Computed values

At the LC-ωPBE-D3(BJ)/SMD//B3LYP-D4 level, the aqueous reaction HF + Si(OH)2(CF3)(OSiH3) → SiH3(OH) + SiF(OH)2(CF3) (undissociated molecules at 1 mol/L in pure water, no explicit solvent) (remark: checked against only a few measurements; the continuum hydrates HF too weakly) shows a change in Gibbs energy on reaction at 25 °C of -17.0 kJ mol⁻¹.

According to ωB97M-V/C-PCM//B3LYP-D4, the reaction of H2O with Si(OH)3(SiF3) in water to give SiH(OH)3 and SiF3(OH) (pure water as a continuum only, non-dissociated solutes at 1 mol/L) (remark: checked against only a few measurements) has a change in Gibbs energy on reaction at 25 °C of -139.0 kJ mol⁻¹.

At the ωB97M-V/C-PCM//B3LYP-D4 level, the reaction of H2O2 with GeF2(OH)(OSiH3) in water to give GeF2(OH)(OOH) and SiH3(OH) (pure water as a continuum only, non-dissociated solutes at 1 mol/L) (remark: checked against only a few measurements) shows a change in Gibbs energy on reaction at 25 °C of 27.0 kJ mol⁻¹.

According to DLPNO-CCSD(T)/CBS//B3LYP-D4 plus ωB97M-V/SMD solvation, the reaction of H3PO4 with Se(GeH3)(GeH2OH) in water to give P(O)(OH)2(OGeH2OH) and SeH(GeH3) (pure water as a continuum only, non-dissociated solutes at 1 mol/L) (remark: checked against only a few measurements) has a change in Gibbs energy on reaction at 25 °C of 12.7 kJ mol⁻¹.

At the LC-ωPBE-D3(BJ)/SMD//B3LYP-D4 level, the solution reaction HCl + ZrF3(OSi(OH)3) → Si(OH)4 + ZrF3Cl (solvent: water) (pure water as a continuum only, non-dissociated solutes at 1 mol/L) (remark: checked against only a few measurements) shows a change in Gibbs energy on reaction at 25 °C of -5.7 kJ mol⁻¹.

According to PBE0-D3(BJ)/SMD//B3LYP-D4, the aqueous reaction NH2OH + Ge(OH)3(SiH3) → Ge(OH)3(ONH2) + SiH4 (undissociated molecules at 1 mol/L in pure water, no explicit solvent) (remark: checked against only a few measurements) has a change in Gibbs energy on reaction at 25 °C of -3.1 kJ mol⁻¹.

According to PBE0-D3(BJ)/SMD//B3LYP-D4, the reaction of H2O with GeF3(NH2) in water to give NH3 and GeF3(OH) (pure water as a continuum only, non-dissociated solutes at 1 mol/L) (remark: checked against only a few measurements) has a change in Gibbs energy on reaction at 25 °C of -1.3 kJ mol⁻¹.

At the PBE0-D3(BJ)/SMD//B3LYP-D4 level, the aqueous reaction H2O2 + SiH3(OH) → H2O + SiH2(OH)2 (undissociated molecules at 1 mol/L in pure water, no explicit solvent) (remark: checked against only a few measurements) shows a change in Gibbs energy on reaction at 25 °C of -435.2 kJ mol⁻¹.

According to ωB97M-V/C-PCM//B3LYP-D4, the reaction of S(O)2(OH)(OOH) with SiH(SiH3)(OSiH3)2 in water to give H2SO4 and SiH(OSiH3)3 (pure water as a continuum only, non-dissociated solutes at 1 mol/L) (remark: checked against only a few measurements) has a change in Gibbs energy on reaction at 25 °C of -575.1 kJ mol⁻¹.

According to r2SCAN-D4/SMD//B3LYP-D4, the aqueous reaction CH3C(O)OOH + Si(OH)3(Ge(GeH3)3) → CH3COOH + Si(OH)3(OGe(GeH3)3) (undissociated molecules at 1 mol/L in pure water, no explicit solvent) (remark: checked against only a few measurements) has a change in Gibbs energy on reaction at 25 °C of -436.4 kJ mol⁻¹.

According to DLPNO-CCSD(T)/CBS//B3LYP-D4 plus ωB97M-V/SMD solvation, the reaction of H2O with Ge(OH)(GeH3)2(OGeH3) in water to give GeH3(OH) and Ge(OH)2(GeH3)2 (pure water as a continuum only, non-dissociated solutes at 1 mol/L) (remark: checked against only a few measurements) has a change in Gibbs energy on reaction at 25 °C of -2.5 kJ mol⁻¹.

According to DLPNO-CCSD(T)/CBS//B3LYP-D4 plus ωB97M-V/SMD solvation, SiF3(OSiF3)(aq) + H3PO4(aq) → SiF3(OP(O)(OH)2)(aq) + SiF3(OH)(aq) (pure water as a continuum only, non-dissociated solutes at 1 mol/L) (remark: checked against only a few measurements) has a change in Gibbs energy on reaction at 25 °C of 11.2 kJ mol⁻¹.